Simulation summary

According to r2SCAN+rVV10, a $\mathrm{Mg_{Mo}}$ center in α-MoTe$_2$ (remark: this charge state isn't settled) has a shortest Mg–Te separation, defect charge 0 of 2.78 Å, a magnitude of the Mg displacement from its lattice site for defect charge 0 of 0.30 Å, a shortest Mg–Te separation, defect charge -1 of 2.80 Å and a magnitude of the Mg displacement from its lattice site for defect charge -1 of 0.16 Å.